| Compound | Space group | System | Functional | Result | lab value |
|---|---|---|---|---|---|
| (H3O)8NiSn3Cl24·32H2O | P-1 | - | r2SCAN+rVV10 | V/N 10.9 Å^3/atom | - |
| Hf4SbN4Te | P-3m1 | - | r²SCAN | rigidity modulus 67 GPa; E 174 GPa | - |
| Na2SiH6 | P4_2/mnm | - | HSE06 | calculated smallest direct gap 2.92 eV | - |
| ordered Cd0.5Zn0.5O | Pna2_1 | - | r²SCAN | r2SCAN-calculated ε_inf 5.80 | - |
| YPdAu | I4mm | (110) surface, sites: 2 | RPA, on RPBE's structures | H adsorption energy (RPA) -0.24 eV; adsorption energy of CO in the random phase approximation -0.65 eV; E_ads(H) − E_ads(CO) (RPA) 0.41 eV | - |
| magnesium niobium vanadium fluoride (Mg13NbV6F40) | Pmmm | (0 0 1) surface | r2SCAN+U | specific surface energy 1.17 J m⁻² | - |
| Hf19C16As4 | P-3m1 | - | r2SCAN+rVV10 | bulk elastic modulus 217 GPa | - |
| Hg23Mg7LiBS32 | Cm | - | HSEsol | V/N 23.7 Å^3/atom | - |
| zinc-blende ZnS | F-43m | - | r2SCAN+rVV10 | rigidity modulus 35 GPa; E 93 GPa | shear modulus = 31.5 GPa (sphalerite, 298 K, isotropic average), Young's modulus = 75 GPa (zincblende) |
| Ga15CdCu16Se16S15I | P1 | - | r2SCANh | formation energy per atom -0.66 eV atom⁻¹ | - |
| D022 Ga3Nb (1 1 2) | - | slab: large | r²SCAN | E_ad of H using r²SCAN -0.35 eV; E_ad of N using r²SCAN -0.66 eV; hydrogen adsorption energy minus nitrogen adsorption energy with the r2SCAN meta-GGA functional 0.31 eV | - |
| InNaSi2O6 (1 1 0) | C2/c | slab: large | the study of adsorption in HSE06+D4 (starting from r2SCAN's structures) | E_ads of OH (HSE06+D4) 1.87 eV | - |